We ran optB88-vdW//r2SCAN+rVV10 on (cyclopentadienyl)tris(dimethylamido)hafnium adsorbed on a full inhibitor layer of 2,2,6,6-tetramethyl-3,5-heptanedione (enol) (bound by Hthd → C11H19O2* + ½ H2; 1.9 per nm²) on bare Ru(0001) (1.57 nm² cell) (remark: not checked against measurements) and found that its energy of molecular adsorption, with negative values meaning bound is -0.88 eV. We ran rev-vdW-DF2//r2SCAN+rVV10 on bis(acetylacetonato)dioxomolybdenum adsorbed on a full inhibitor layer of acetic acid (bound by AcOH + NH2* → C2H3O2* + NH3; 4.3 per nm²), less one molecule per cell, on amorphous Si$_3$N$_4$ with surface densities of 4.3 NH$_2$ and 4.3 NH per nm² (1.16 nm² supercell) (remark: not checked against measurements; crowded by its periodic images; one patch of a glass that a learned potential made; the slab has a lower form) and found that its energy of molecular adsorption, with negative values meaning bound is -0.89 eV. We ran optB88-vdW//r2SCAN+rVV10 on BCl3 adsorbed on amorphous SiO2 with 4.1 OH per nm² (1.45 nm² cell) (remark: not checked against measurements; one patch of a glass that a learned potential made; the slab has a lower form) and found that its energy of molecular adsorption, with negative values meaning bound is -0.78 eV. We ran rev-vdW-DF2//r2SCAN+rVV10 on bis(2,4-dimethylpentadienyl)ruthenium adsorbed on a-Ta$_2$O$_5$ with a surface OH coverage of 4.7 per nm² (1.27 nm² supercell) (remark: not checked against measurements; one patch of a glass that a learned potential made; the slab has a lower form) and found that its energy of molecular adsorption, with negative values meaning bound is -1.12 eV. When tetrakis(tert-butoxo)hafnium adsorbed on a full inhibitor layer of trimethoxy(propyl)silane (bound by Si(nPr)(OMe)3 → SiC5H13O2* + CH2O* + ½ H2; 2.0 per nm²) on bare W(110) (1.48 nm² cell) is calculated with optB88-vdW//r2SCAN+rVV10 (remark: not checked against measurements), the energy of molecular adsorption, with negative values meaning bound is -1.41 eV. We ran r2SCAN+rVV10 on (dimethylamino)trimethylsilane adsorbed on bare Mo(110) surface (1.12 nm² supercell) and found that its energy of molecular adsorption, with negative values meaning bound is -1.33 eV. When (cyclopentadienyl)tris(dimethylamido)hafnium adsorbed on a full inhibitor layer of acetic acid (bound by AcOH + OH* → C2H3O2* + H2O; 6.7 per nm²), less one molecule per cell, on a-HfO$_2$ with a surface OH coverage of 6.7 per nm² (1.19 nm² supercell) is calculated with rev-vdW-DF2//r2SCAN+rVV10 (remark: not checked against measurements; a better pose may have been missed; one patch of a glass that a learned potential made), the energy of molecular adsorption, with negative values meaning bound is -0.70 eV. When MoCl5 adsorbed on a full inhibitor layer of methanethiol (bound by MeSH → CH3S* + ½ H2; 6.2 per nm²), less one molecule per cell, on pristine TiN(100) (1.78 nm² supercell) is calculated with rev-vdW-DF2//r2SCAN+rVV10 (remark: not checked against measurements; it binds more strongly between the inhibitors; its electronic state is in doubt; the adsorbed precursor is ionized, so this holds only at about one per cell), the energy of molecular adsorption, with negative values meaning bound is -1.13 eV. When acetylacetone (enol) adsorbed on Si(100)-(2×1), with one H on each dimer atom (1.18 nm² cell) is calculated with HSE06-D3(BJ)//r2SCAN+rVV10 (remark: not checked against measurements), the energy of molecular adsorption, with negative values meaning bound is -0.43 eV. When tricarbonyl(cycloheptatriene)molybdenum adsorbed on a full inhibitor layer of butylphosphonic acid (bound by BuPO3H2 + OH* → PC4H10O3* + H2O; 5.4 per nm²), less one molecule per cell, on a-Al$_2$O$_3$ with a surface OH coverage of 7.2 per nm² (1.11 nm² supercell) is calculated with ωB97M-V//r2SCAN+rVV10 (remark: not checked against measurements; one patch of a glass that a learned potential made; the reference layer relaxed to a lower form; the slab has a lower form), the energy of molecular adsorption, with negative values meaning bound is -0.87 eV. We ran rev-vdW-DF2//r2SCAN+rVV10 on Mo(CO)6 adsorbed on 4H-SiC(0001):H (one Si–H bond per topmost Si) (0.98 nm² supercell) (remark: not checked against measurements; on the hexagonally stacked one of this polytype's two terraces) and found that its energy of molecular adsorption, with negative values meaning bound is -0.26 eV. We ran rev-vdW-DF2//r2SCAN+rVV10 on bis(ethylcyclopentadienyl)ruthenium adsorbed on a full inhibitor layer of aniline (bound by aniline + OH* → C6H6N* + H2O; 2.7 per nm²), less one molecule per cell, on a-TiO$_2$ with a surface OH coverage of 4.1 per nm² (1.46 nm² supercell) (remark: not checked against measurements; one patch of a glass that a learned potential made) and found that its energy of molecular adsorption, with negative values meaning bound is -1.01 eV. When bis(2,4-dimethylpentadienyl)ruthenium adsorbed on amorphous WO3 with 4.1 OH per nm² (a model of tungsten's native oxide) (1.46 nm² cell) is calculated with rev-vdW-DF2//r2SCAN+rVV10 (remark: not checked against measurements; one patch of a glass that a learned potential made), the energy of molecular adsorption, with negative values meaning bound is -1.02 eV. When HfCl4 adsorbed on a full inhibitor layer of aniline (bound by aniline + OH* → C6H6N* + H2O; 4.2 per nm²), less one molecule per cell, on Cu$_2$O(100) surface bearing 5.6 bridging OH groups per nm², representing the native oxide of copper (1.43 nm² supercell) is calculated with rev-vdW-DF2//r2SCAN+rVV10 (remark: not checked against measurements), the energy of molecular adsorption, with negative values meaning bound is -0.96 eV. We ran rev-vdW-DF2//r2SCAN+rVV10 on tetrakis(dimethylamido)hafnium adsorbed on bare CoSi2(111), ending in a Si-Co-Si trilayer (1.10 nm² cell) (remark: not checked against measurements) and found that its energy of molecular adsorption, with negative values meaning bound is -3.15 eV. When bis(cyclopentadienyl)ruthenium adsorbed on bare Cu(111) surface (0.88 nm² supercell) is calculated with r2SCAN+rVV10, the energy of molecular adsorption, with negative values meaning bound is -0.81 eV. When tricarbonyl(trimethylenemethane)ruthenium adsorbed on bare NiSi(010), in the setting Pnma, whose b is the shortest axis (1.13 nm² cell) is calculated with optB88-vdW//r2SCAN+rVV10 (remark: not checked against measurements; a lower, reacted state exists; the adsorbed molecule has a nearly broken bond; the slab has a lower form), the energy of molecular adsorption, with negative values meaning bound is -1.59 eV. We ran optB88-vdW//r2SCAN+rVV10 on MoOCl4 adsorbed on disordered RuO$_2$ layer on Ru(0001), with 3.8 OH per nm² (a model of ruthenium's native oxide) (1.57 nm² supercell) (remark: not checked against measurements; includes a rearrangement of the surface; its electronic state is in doubt; one patch of a glass that a learned potential made) and found that its energy of molecular adsorption, with negative values meaning bound is -2.04 eV. When MoO2Cl2 adsorbed on a full inhibitor layer of butylphosphonic acid (bound by BuPO3H2 + OH* → PC4H10O3* + H2O; 4.5 per nm²) on hydroxylated monoclinic ZrO2(-111), with 4.5 bridging OH per nm² (1.33 nm² cell) is calculated with r2SCAN+rVV10 (remark: not checked against measurements; the reference layer relaxed to a lower form), the energy of molecular adsorption, with negative values meaning bound is -0.52 eV.